formula, space group, case, theory, remark, result
Ag1 Cl6 Ta1, R-3, "neutral Ag vacancy defect (v_Ag), simulation box of 32 atoms", r2SCAN meta-GGA, -, M_tot per cell 0.999 μ_B; maximum spin magnetic moment on a single atom 0.129 μ_B
Ca4LuB3O10, Cm, "Si substituting for B (site 2 of 2), 1 in 6", DFT (PBEsol), -, M_tot per cell 1 μ_B; maximum spin magnetic moment on a single atom 0.100 μ_B
magnesium peroxide, Pa-3, "In substituting for Mg (In_Mg), x_In = 6.25%", DFT (PBEsol), -, M_tot per cell 1 μ_B; maximum spin magnetic moment on a single atom 0.440 μ_B
magnesium metasilicate post-perovskite, Cmcm, "Ni substituting for Mg (Ni_Mg), 1 out of 10", r2SCAN meta-GGA, -, M_tot per cell 2 μ_B; maximum spin magnetic moment on a single atom 1.630 μ_B
Cl3 H2 I1 La2, P3m1, "neutral native Cl interstitial (Cl_i), simulation box of 32 atoms", rVV10, -, M_tot per cell 1 μ_B; maximum spin magnetic moment on a single atom 0.369 μ_B
Al6 Ga1 N7, Imm2, "Si substituting for Al (Si_Al) (site 3 of 3), x_Si = 8.33%", TASK, "doubtful: the moment doesn't fit the electron count, so bands are partly filled on this k-mesh", M_tot per cell 0.592 μ_B; maximum spin magnetic moment on a single atom 0.032 μ_B
fcc Fe, Fm-3m, "Ge substituting for Fe, 1 in 27", AM05, doubtful, M_tot per cell 65.96 μ_B
roquesite (copper indium sulfide), -, "vanadium substituting for In, 1 out of 8", r2SCAN meta-GGA, -, M_tot per cell 2 μ_B; maximum spin magnetic moment on a single atom 1.828 μ_B
stannite Cu2HgSiTe4, -, "Bi substituting for Hg (Bi_Hg), 1 out of 5", r2SCAN+D3(BJ), -, M_tot per cell 1 μ_B; maximum spin magnetic moment on a single atom 0.212 μ_B
Cs1 La1 S1 Te1, R3m, "neutral Cs vacancy defect (v_Cs), simulation box of 28 atoms", DSH, doubtful, M_tot per cell 1 μ_B
nickel germanate, Fd-3m, "Li substituting for Ge (Li_Ge), 1 out of 4", r2SCAN+rVV10, -, M_tot per cell 13 μ_B; maximum spin magnetic moment on a single atom 1.590 μ_B
BaTiO3, C2221, "Co substituting for Ti (site 1 of 2), 1 in 6", DFT (PBEsol), -, M_tot per cell 1 μ_B; maximum spin magnetic moment on a single atom 0.744 μ_B
InGaZnO4, R3m, "Co substituting for Ga, 1 in 4", mBEEF, -, M_tot per cell 2 μ_B; maximum spin magnetic moment on a single atom 1.767 μ_B
HfMn4Al, F-43m, "Fe substituting for Mn, 1 in 16", DFT (PBEsol), doubtful: two programs disagree under PBEsol, M_tot per cell 6.807 μ_B
Al1 Ge1 O5 Y1, Pbam, "N substituting for O (N_O) (next to 2 Ge), 1 out of 20", r2SCAN+D3(BJ), -, M_tot per cell 1 μ_B; maximum spin magnetic moment on a single atom 0.635 μ_B
rock salt potassium hydride, -, "neutral H vacancy defect (v_H), simulation box of 32 atoms", DFT (PBEsol), -, M_tot per cell 1 μ_B; maximum spin magnetic moment on a single atom 0.014 μ_B
Ba2 O6 Ti1 Zr1, P4mm, "Sb substituting for Ti (Sb_Ti), 1 out of 4", r2SCAN+rVV10, -, M_tot per cell 0.999 μ_B; maximum spin magnetic moment on a single atom 0.462 μ_B
C2 N4 Si1, Pn-3m, "Cd substituting for Si (Cd_Si), 1 out of 4", DFT-LDA, -, M_tot per cell 1.926 μ_B; maximum spin magnetic moment on a single atom 0.340 μ_B
ZnAl2SnO6, R3, "neutral Zn-on-Al antisite (site 2 of 2), 40-atom cell", DFT (PBEsol), -, M_tot per cell 1 μ_B; maximum spin magnetic moment on a single atom 0.093 μ_B
O7 Sn1 Ti3, P21/m, "Bi substituting for Sn (Bi_Sn), 1 out of 4", r2SCAN+rVV10, "doubtful: the moment doesn't fit the electron count, so bands are partly filled on this k-mesh", M_tot per cell 0.879 μ_B; maximum spin magnetic moment on a single atom 0.106 μ_B
Cs1 Hg1 Rb1 Te1, F-43m, "As substituting for Te (As_Te), 1 out of 8", DFT-LDA, -, M_tot per cell 1 μ_B
O6 Sn1 Sr4, R-3c, "Sb substituting for Sn (Sb_Sn), 1 out of 4", r2SCAN+rVV10, -, M_tot per cell 0.993 μ_B; maximum spin magnetic moment on a single atom 0.184 μ_B
Ni1 O5 Ti2, Cmcm, "neutral O vacancy defect (v_O) (next to 1 Ni and 2 Ti), simulation box of 48 atoms", r2SCAN meta-GGA, doubtful, M_tot per cell 10 μ_B
Be1 F3 Rb1, P212121, "neutral F vacancy defect (v_F) (site 1 of 3), simulation box of 40 atoms", DFT (PBEsol), -, M_tot per cell 1 μ_B; maximum spin magnetic moment on a single atom 0.050 μ_B